Calculated properties

- amorphous InGaZnO4 generated with a cooling rate of 270 K/ps, O atom (bonded to 2 In and 2 Zn; 3.37 Å from the defect) at an O vacancy holding one H (charge +1; as H on metal; the missing O was bonded to 2 In and 1 Zn; nearest metals Zn at 1.9 Å, In at 2.1 Å, In at 2.3 Å, Ga at 3.2 Å and Ga at 3.3 Å): LAK on r2SCAN geometries (remark: such values missed their lab check; a learned potential made the glass) C_Q(¹⁷O) 2.72 MHz